| Compound | System | Theory | Remark | Result |
|---|---|---|---|---|
| (101)-oriented α-cristobalite SiO2 with 4.9 single surface silanol groups per square nanometer | etch step (*O)2SiCl2 + HF(g) → (*O)SiCl2F + *OH (HF breaking the Si-O back bond; once the site has reacted with 1 HCl), A_cell = 1.63 nm² | RPBE//r2SCAN+rVV10 | r2SCAN+rVV10 missed its lab check on barriers | activation barrier (from the adsorbed state) 1.72 eV; transition-state energy (relative to the separated reactants) 1.38 eV; reverse barrier 1.10 eV |
| Si(111), with one H on each top Si atom | etch step (*Si)SiI3 → *SiI + SiI2(g) (SiI2 leaving), 1.15 nm² cell | r2SCAN+rVV10 | this method missed its lab check on barriers | activation barrier 1.50 eV; overall barrier (largest rise from any state to a later one, desorption included) 1.57 eV |